Calculated properties

DFT-HSE06 predicts that Sc8SiC5 (I-4) has a ΔH_mix relative to Sc4C3 (I-43d) and Sc4Si3 (I-43d) of 121.3 meV per atom.

DFT-r2SCAN predicts that Sc8Si3C3 (No. 5) (remark: doubtful: the cell and its end members may not have kept one structure) has a ΔH_mix relative to Sc4C3 (I-43d) and Sc4Si3 (I-43d) of 135.6 meV per atom.